DFT results

compound; space group; case; functional; remark; result
In4Ga3BN8; #6; -; DFT-PBE; -; hole effective mass (harmonic mean over directions) 0.149 mₑ
TiPt2NiSi4; #6; +2.4% (010) biaxial strain, out-of-plane dimension fixed; DFT-r2SCAN; -; D(E) averaged from about 0.2 eV below to about 0.2 eV above E_F 0.544 states/eV per atom
MoIr; #166; +4.5% (0001) biaxial strain, out-of-plane dimension fixed; DFT-PBE; -; "D(E) averaged from about 0.2 eV below to about 0.2 eV above E_F 0.922 states/eV per atom; average Fermi velocity 5.597 10⁵ m/s; strain energy 120.5 meV atom⁻¹; average in-plane normal stress (+ tensile, − compressive) 25.39 GPa"
Ir2Cu3Al3; #187; pressurized to 6 GPa; DFT-PBE; -; D(E) averaged from about 0.2 eV below to about 0.2 eV above E_F 0.400 states/eV per atom
Cd5MgS5Se; P31m; -; PET-OMat-S (machine-learned potential); -; E_f -0.8 eV per atom
SnSi3O8; #156; -; revTPSS; doubtful: it includes the strain energy of another functional's geometry; E_f -2.3 eV per atom
SnSi2CGe2; Imm2; +2% biaxial strain in the (001) plane; DFT-PBEsol; -; "a-axis length 3.686 Å; lattice parameter b 3.914 Å; cell parameter along the c axis 16.17 Å; density 4.730 g/cc; mean NN distance 2.245 Å; shortest C–X distance (X in the first shell) 2.052 Å"
Ca2BiCl; #156; -; PET-MAD-S 1.6 (machine-learned potential); -; E_f -1.6 eV per atom